Computed values

At the HSE06 level, tetragonal Cs2NaSbO4 in I-4 shows an effective mass of electrons of 0.44 m_e.

According to r2SCAN, SrZrSe3 in Pnma (-1% uniaxial strain along [001]) has an effective mass of electrons of 0.53 m_e.

At the mBJ level, Rb2CaMgSb2 in P-4m2 shows an effective mass of electrons of 0.25 m_e.

According to WC, trigonal CsKTeSe in P3m1 (+1.2% [11-20] uniaxial strain) has an effective mass of electrons of 0.37 m_e.

According to r²SCAN+rVV10, monoclinic indium gallium aluminum antimonide InGaAl3Sb5 in Cm (+1.6% equibiaxial strain in (001), other strain components zero) has an effective mass of electrons of 0.06 m_e.

At the PBEsol level, orthorhombic Hf2N2Se in Immm (remark: doubtful) shows an effective mass of electrons of 0.40 m_e.

According to mBEEF, rhombohedral lead mercury zinc telluride PbHg2ZnTe4 in R3m (remark: doubtful: the gap is so narrow that the bands may be inverted) has an effective mass of electrons of 0.08 m_e.

At the r²SCAN+D3(BJ) level, alpha-oxygen (O) (at 3 gigapascals) shows an effective mass of electrons of 1.66 m_e.

At the LDA level, monoclinic YSbSe3 in Cc (remark: doubtful: the gap is so narrow that the bands may be inverted) shows an effective mass of electrons of 0.36 m_e.

According to mBJ, orthorhombic aluminum gallium nitride Al5Ga3N8 in C222 (+1.5% [100] uniaxial strain) has an effective mass of electrons of 0.38 m_e.

At the PBEsol level, delafossite LaCuO2 in R-3m shows an effective mass of electrons of 0.74 m_e.

According to r2SCAN, tetragonal AuCuBi2O2Se2 in P-4m2 has an effective mass of electrons of 0.20 m_e.

According to r2SCAN, rhombohedral Al7As4Sb3 in R3 (+2.4% [0001] uniaxial strain, lateral dimensions fixed) has an effective mass of electrons of 0.33 m_e.

According to HSE06+D3, cubic He in Im-3m (at 2 gigapascals) has an effective mass of electrons of 1.01 m_e.

According to r2SCAN, CuC2N3 in Pnma (remark: doubtful) has an effective mass of electrons of 0.62 m_e.

According to GAM, tetragonal strontium cadmium tungsten oxide SrCdW2O8 in I-4 has an effective mass of electrons of 0.94 m_e.

At the r²SCAN+D3(BJ) level, triclinic C5H12Cl2N4OZn in P-1 shows an effective mass of electrons of 3.26 m_e.

According to MS-PBEl, tetragonal cesium scandium iodide Cs2ScI5 in P4/mmm has an effective mass of electrons of 3.07 m_e.

According to PBEsol, HgZn3S4 in P3m1 (+2% biaxial strain in the (0001) plane) has an effective mass of electrons of 0.12 m_e.

At the PBEsol level, tetragonal copper aluminum sulfide CuAlS2 in P42/m shows an effective mass of electrons of 0.57 m_e. Experimentally, CuAlS2 (I-42d) has an electron mass of 0.12 m_e (single crystal, exciton reflectivity analysis).

At the r2SCAN level, tetragonal gallium telluride Ga2Te5 in I4/m (+1% [100] uniaxial strain) (remark: doubtful) shows an effective mass of electrons of 0.21 m_e.

According to r²SCAN+D3(BJ), monoclinic C2H6Hg in P21/c has an effective mass of electrons of 0.84 m_e.

According to MS1, tetragonal Na2TlSbO4 in I-42m has an effective mass of electrons of 0.89 m_e.

At the r2SCAN level, monoclinic yttrium zirconium sulfide Y2Zr2S7 in C2/m (remark: doubtful) shows an effective mass of electrons of 1.20 m_e.